{"formula": "Pt1 Sn2", "sg": "P-3m1, #164", "xc": "PBE+D3(BJ)", "density [g/cm³]": 10.58, "mean distance to the nearest neighbour [Å]": 2.715, "lattice constant a [Å]": 3.662, "lattice constant c [Å]": 5.842, "mean distance from the Sn site to its 3 nearest neighbours [Å]": 2.715}
{"formula": "C1 N2 V1 W2", "sg": "Cm, #8", "case": "under biaxial strain of -3% in the (010) plane", "xc": "GGA-PBE", "volume [Å³ per atom]": 9.4}